We ran r²SCAN on BaPdPt2Ga4 [R-3m] and found that its ε″ (interband, 0.5 eV) is 56, its ε″ (interband, 0.75 eV) is 53, its ε″ (interband, 1 eV) is 32, its ε″ (interband, 1.25 eV) is 24, its ε″ (interband, 1.5 eV) is 20 and its ε″ (interband, 2 eV) is 13. We ran r²SCAN on Nb5AlAs2 [I4/mcm, tetragonal] and found that its ε″ (interband, 0.5 eV) is 69, its ε″ (interband, 0.75 eV) is 54, its ε″ (interband, 1 eV) is 44, its ε″ (interband, 1.25 eV) is 36, its ε″ (interband, 1.5 eV) is 35 and its ε″ (interband, 2 eV) is 25. We ran r²SCAN on Sr3Ga4Si2 [C2/m] and found that its ε″ (interband, 3 eV) is 15 and its ε″ (interband, 5 eV) is 6.7. We ran r²SCAN on Sc4Sb2AsS [P2/m, monoclinic] and found that its ε″ (interband, 3 eV) is 12 and its ε″ (interband, 5 eV) is 8.1. When Au2Zn2Bi [I4/mmm] is calculated with r²SCAN, the ε″ (interband, 0.5 eV) is 76, the ε″ (interband, 0.75 eV) is 47, the ε″ (interband, 1 eV) is 47, the ε″ (interband, 1.25 eV) is 42, the ε″ (interband, 1.5 eV) is 32 and the ε″ (interband, 2 eV) is 22. We ran r²SCAN on Mg2Pd7Sb2 [Imm2, orthorhombic] and found that its ε″ (interband, 3 eV) is 8.1 and its ε″ (interband, 5 eV) is 6.0. We ran r²SCAN on Sr2MgIr3Sb4 [P-4m2, tetragonal] and found that its ε″ (interband, 0.5 eV) is 47, its ε″ (interband, 0.75 eV) is 33, its ε″ (interband, 1 eV) is 27, its ε″ (interband, 1.25 eV) is 17, its ε″ (interband, 1.5 eV) is 12 and its ε″ (interband, 2 eV) is 7.7. When Nb4N5 [I4/m] is calculated with r²SCAN, the ε″ (interband, 3 eV) is 6.2 and the ε″ (interband, 5 eV) is 8.4.